DFT results

The (101) surface of La4PdNi (P4/mcc) (9.5 Å film) was studied in HSE03, where its calculated VBM–CBM gap equals 0.00 eV.
a (010)-oriented HgZn3STe3 surface (Amm2, no. 38) (12.7 Å film) was studied in HISS, where its calculated minimum direct band gap equals 1.289 eV.
Within DFT (PBEsol), the (11-20) surface of Al2PAs (P-6m2) (5.5 Å film) is found to have a mean NN distance of 2.390 Å, a vertical distance between the film's topmost and bottommost nuclei of 4.778 Å and a minimum interatomic distance of 2.316 Å.
Within HSE06 hybrid DFT, Se-site P in chalcopyrite AgAlSe2 (1 in 16) is found to have a ΔE_sub of 1.89 eV.
Within r²SCAN+rVV10, the (100) surface of Sc4FeCo3 (I4/mmm) (6.5 Å film) (remark: doubtful: it includes the strain energy of another functional's geometry) is found to have a surface energy σ of 1.86 J m⁻².
BaSr2Lu2O5Te (I4mm) was studied in HSE06 hybrid DFT, where its mixing enthalpy with respect to P4/mmm Sr3Lu2O5Te and P4/mmm Ba3Lu2O5Te equals -7.929 meV atom⁻¹.
Within DFT (PBEsol), a (010)-oriented BaScCuSe3 surface (P2_1/m, no. 11) (6.0 Å film) is found to have a surface energy σ of 0.72 J m⁻².
In6P2As3Sb (P2/m, no. 10) was studied in DFT (PBEsol), where its Θ_D (elastic) equals 252.1 K.
Within TM, In4Al4PNAs6 (I-42m, no. 121) is found to have a CBM effective mass of 0.07 m_0.
Within DFT (PBEsol), a neutral Te-on-Ta antisite in K3TaSeTe3 (R3m, no. 160) (32-atom cell, from the pure elements) is found to have a ΔE_f of 2.00 eV.
Within OFR2, a neutral C-on-S antisite in Y4CNS2 (P-3m1, no. 164) (32-atom cell, from the pure elements) (remark: doubtful: it includes the strain energy of another functional's geometry) is found to have a ΔE_f of 5.01 eV.
MnAu5Cu (P4/mmm) was studied in HSE06 hybrid DFT, where its DOS within ~0.4 eV of E_F equals 0.202 states/eV per atom and its highest spin magnetic moment among all atomic sites equals 4.614 Bohr magnetons.
Al5InSb6 (P31m, no. 157) was studied in r2SCAN meta-GGA, where its volume equals 30.4 Å^3/atom.
a (010)-oriented TlFeBr3 surface (Pnma, no. 62) (3.8 Å film) was studied in SevenNet-0 (machine-learned potential), where its surface energy σ equals -0.05 J m⁻².
a (110)-oriented Ti4CoZn3 surface (P4/mmm, no. 123) (4.3 Å film) was studied in HSEsol (remark: doubtful: it includes the strain energy of another functional's geometry), where its surface energy σ equals 1.72 J m⁻².
Within r2SCAN meta-GGA, a (010)-oriented Pt3Si surface (C2/m, no. 12) (11.7 Å film) is found to have a surface energy σ of 1.81 J m⁻².
Within DFT (PBEsol), BaSn3 (I4/mmm, no. 139) is found to have a C33 of 67.12 GPa, a C44 of 27.91 GPa, a Poisson's ratio (Hill) of 0.241, an aggregate compressional wave velocity V_P of 3.327 km/s, a speed of sound (shear waves, polycrystal) of 1.943 km/s and a Θ_D (elastic) of 206.0 K.
Within DFT (PBEsol), a (11-20)-oriented MgLa2MnO6 surface (R-3, no. 148) (5.5 Å film) (remark: doubtful: the result may have an error that comes from the set-up or the analysis) is found to have a highest spin magnetic moment among all atomic sites of 2.328 Bohr magnetons.
The (100) surface of ZrTiSi2 (Pmn21) (5.6 Å film) was studied in r2SCAN meta-GGA, where its DOS within ~0.2 eV of E_F equals 0.463 states/eV per atom.
Mg5AuZn2 (I4/mcm, no. 140) was studied in vdW-DF3-opt1, where its enthalpy of formation equals -0.24 eV/atom.
Within r2SCAN meta-GGA, O-site N (next to 2 W) in IrWO5 (Amm2, no. 38) (2.86% N) is found to have a DOS within ~0.4 eV of E_F of 0.240 states/eV per atom.
Within r2SCAN meta-GGA, O-site C (1-fold site) in tetragonal PbTiO3 (P4mm, no. 99) (1 in 18) is found to have a ΔE_sub of 8.01 eV.
Within DFT (PBEsol), the (001) surface of alpha-GaBr2 (Pnna) (5.0 Å film) is found to have an ionization energy of 6.47 eV.
Within r²SCAN+D3(BJ), Ti substituting for Sb (3-fold site) in orthorhombic Sb2Se3 (Pnma) (1 in 16) is found to have an a-axis lattice constant of 12.09 Å, a unit cell dimension b of 3.981 Å, a c of 11.25 Å, a ⟨d_NN⟩ (dopant site, 3-fold coordination) of 2.637 Å and a change in average atomic volume of -1.839 %.